Crystal  Symmetry  System  Method  Remark  Result
Al4As3Sb  Pmm2  -  GGA-PBEsol  -  conduction-band effective mass 0.20 m_e
Al4P3As  Pm  -  GLLB-SC  -  calculated bandgap energy 2.54 eV
zirconium nickel germanide ZrNiGe2  Pmn2_1  (010)-plane biaxial strain: +1%  MACE-MPA-0 (machine-learned potential)  -  volume 16.5 Å³/atom
SrZrAg2Pb2 intermetallic  P-62m  external pressure of 2 GPa  r2SCAN+rVV10  -  volume 23.8 Å³/atom
strontium zirconium hafnium oxide Sr2ZrHfO6  Pmm2  -  MACE-MPA-0 (machine-learned potential)  -  minimum optical phonon frequency ω_min at the Γ point (imaginary modes negative) 44.55 cm^-1
312 MAX phase Ti3C2Ge  -  (0001)-plane biaxial strain: -0.8%  PET-OMAD-S (machine-learned potential)  -  strain energy 1.799 meV/atom; mean biaxial stress (tension positive) -3.041 GPa
TaNbO5  P2/m  -0.75% uniaxial strain along [010]  GGA-PBEsol  -  volume 17.1 Å³/atom
MnFeCo intermetallic  I4mm  -2% [110] uniaxial strain  GGA-PBEsol  doubtful  volume 10.1 Å³/atom
strontium vanadium niobium oxide Sr2VNbO6  P4/mmm  -  LAK  -  density of states within about 0.2 eV of the Fermi energy 0.119 states/eV per atom; spin polarisation in the vicinity of the Fermi level 99.22 %; maximum spin magnetic moment on a single atom 1.718 μB
vanadium niobium nitride VNbN2  Pmm2  -  GGA-PBE  doubtful: it includes the strain energy of another functional's geometry  enthalpy of formation -1.08 eV per atom
TaWSe3Te  P3m1  -0.8% [11-20] uniaxial strain  PBE+D3(BJ)  -  volume 21.5 Å³/atom
strontium zirconium tin oxide Sr2ZrSnO6  I4/m  -  GGA-PBEsol  -  calculated bandgap energy 4.17 eV